Calculated properties

Q: What does DFT-PBEsol give for tetragonal HfCrIr6 (P4/mmm) (at the lattice parameters of HfCrPt6)?
A: The net magnetic moment is 0.1 μB per atom.

Task: estimate the PBEsol+SOC result for rhombohedral Fe2Co2Ga (R-3m).
Answer: net magnetic moment 1.5 μB per atom

Q: What does WC give for tetragonal Ti2Fe2Ir2SnAl (P-4m2)?
A: The net magnetic moment is 0.1 μB per atom.

Task: estimate the HISS result for trigonal LaErAg2Si2 (P-3m1).
Answer: net magnetic moment 0.5 μB per atom

Q: What does rev-vdW-DF2+SOC give for trigonal manganese disulphide (P-3m1) (+1.2% biaxial strain parallel to (0001))?
A: The net magnetic moment is 0.9 μB per atom.

Task: estimate the DFT-PBEsol result for MoAgCl6 (R-3) (-1% uniaxial strain along [1-100]).
Answer: net magnetic moment 0.1 μB per atom

Task: estimate the DFT-PBEsol result for cubic perovskite CaVO3 (at the lattice parameters of SrVO3) (remark: doubtful: the k-mesh, or the interpolation on it, may be too coarse).
Answer: net magnetic moment 0.1 μB per atom

Task: estimate the DFT-HSE06 result for trigonal Cr3NbHf2N6 (P3m1) (at 2.5 GPa).
Answer: net magnetic moment 0.6 μB per atom